DFT results

the isolated neutral Al–Ga diatomic system (lowest state found, φ defined by V(r) = (Z_1Z_2e²/4πε_0r)φ(r)) was studied in scalar-relativistic r2SCAN (remark: not checked against measurements), where its screening function at r = 1.8 Å equals 0.000386, its screening function at r = 2 Å equals -0.000219 and its screening function at r = 2.2 Å equals -0.000537.